DFT results

| formula | system | method | remark | result |
|---|---|---|---|---|
| O DB with two Hf back bonds near the amorphous HfO₂/monolayer WSe₂ interface | 1.2 Å into the amorphous HfO2 from interface 2 | HISS | one site in one model; a metastable level in HSE06; the same calculation in HSE06 missed its lab check | (+1/0) charge transition level above the VBM of monolayer WSe₂ 0.03 eV |
| Se vacancy near the interface of h-BN on monolayer WSe2 | 1.6 Å into the monolayer WSe2 from interface 2, at a site bonded to 3 W | r2SCAN+rVV10 | one site in one model; one charge is only metastable; includes a wider rearrangement of the stack; not converged with the cell's size; the same calculation in HSE06 missed its lab check | (-1/-2) charge transition level above the VBM of monolayer WSe₂ 1.79 eV |
| O dangling bond (backed by one Al) near the interface of amorphous Al₂O₃ on monolayer WSe₂ | 1.0 Å into the amorphous Al2O3 from interface 2 | TASK | one site in one model; a metastable level in HSE06; not converged with the cell's size; the same calculation in HSE06 missed its lab check | (+1/0) charge transition level above the VBM of monolayer WSe₂ 0.29 eV |